Within PET-OMat-S (machine-learned potential), a Hf2Ti7(010) slab (Amm2, orthorhombic) (film 20.4 angstroms in thickness) is found to have an E_surf of 1.82 J/m². The (110) surface of TaC (F-43m) (15.3 Å film) was studied in DFT-PBEsol, where its E_surf equals 2.45 J/m². As measured, TaC (phase not stated) has a mean surface energy of 1.29 J/m² (1373 K). The (11-20) surface of AuGaAl (R-3m) (4.3 Å film) was studied in PET-MAD-S 1.6 (machine-learned potential), where its E_surf equals 1.06 J/m². a tetragonal Ba2Cu3O6Y(101) slab (film 3.7 angstroms in thickness) was studied in DFT (r2SCAN), where its E_surf equals 1.00 J/m². Within PET-OMAD-S (machine-learned potential), an ordered Cd0.5Zn0.5Se0.5Te0.5(11-20) slab (R3m, rhombohedral) (film 4.3 angstroms in thickness) is found to have an E_surf of 0.27 J/m². The (010) surface of Fe2PtNi (C2/m) (5.4 Å film) was studied in DFT-PBE, where its E_surf equals 2.01 J/m². a PdPtSi2(010) slab (P21/m, monoclinic) (film 3.6 angstroms in thickness) was studied in DFT (r2SCAN) (remark: doubtful: it includes the strain energy of another functional's geometry), where its E_surf equals 1.27 J/m². a FePd(11-20) slab (R-3m, rhombohedral) (film 4.1 angstroms in thickness) was studied in DFT-PBE, where its E_surf equals 1.67 J/m². Within PET-OMat-S (machine-learned potential), a chalcopyrite CuInTe2(110) slab (film 6.7 angstroms in thickness) is found to have an E_surf of 0.28 J/m². The (10-10) surface of TaNbC2 (R-3m) (4.5 Å film) was studied in PET-MAD-S 1.6 (machine-learned potential), where its E_surf equals 3.80 J/m². a cubic Br6Rb2Sn(111) slab (film 12.7 angstroms in thickness) was studied in DFT-PBE, where its E_surf equals 0.05 J/m². a MnP-type NiSi(100) slab (film 10.3 angstroms in thickness) was studied in DFT-PBE, where its E_surf equals 2.08 J/m². an AgAu(101) slab (P4/mmm, tetragonal) (film 7.0 angstroms in thickness) was studied in EAM (force field), where its E_surf equals 0.95 J/m². an As2Co2Sr(101) slab (I4/mmm, tetragonal) (film 11.3 angstroms in thickness) was studied in DFT-PBE, where its E_surf equals 0.88 J/m². The (11-20) surface of Ga3AlAs4 (R3m) (4.0 Å film) was studied in PET-OMAD-S (machine-learned potential), where its E_surf equals 0.59 J/m². Within CHGNet 0.3.0+D3(BJ) (machine-learned potential), an ordered Ge0.5Sn0.5O2(010) slab (Cmmm, orthorhombic) (film 13.1 angstroms in thickness) is found to have an E_surf of 1.16 J/m².